DFT results

ScPtIn₂ (I4/mmm, tetragonal), (100) surface, 6.7 Å thick layer / DFT (r2SCAN) / WF 4.13 eV